Compound & Space group & System & Method & Remark & Result \\
\hline
Ba2ZrTiN4 & P4mm & C substituting for N (next to 1 Zr), 1 in 16 & PBEsol & doubtful & net spin magnetization integrated over the cell 1 μ_B \\
Ti2Mo & I4/mmm & Hf substituting for Ti, 1 in 18 & r2SCAN & - & a 3.222 Å; cell parameter along the c axis 9.613 Å; ⟨d$_{NN}$⟩ (dopant site, 14-fold coordination) 3.017 Å; lattice volume change on a per-atom basis 1.242 % \\
O$_9$Pb$_3$Sn$_2$Ti & No. 156 & neutral point defect Vac$_{\mathrm{Pb}}$ (site 1 of 3), 30-atom cell & HSE06 & - & calculated largest energy gap near the Fermi level 3.372 eV; calculated energy of the lowest unoccupied state relative to the highest occupied state 0.000 eV; net spin magnetization integrated over the cell 2 μ_B; maximum local spin moment 0.228 μ_B \\
Rb2CdZn2O4 & C2/m & - & GAM & doubtful & directionally averaged hole effective mass (harmonic mean) 1.735 m_e \\